compound, symmetry, theory, lowest ω_opt(Γ) (< 0 if imaginary) [cm⁻¹]
SrCaZr2O6, Pmm2, MACE-MPA-0 (machine-learned potential), 80.78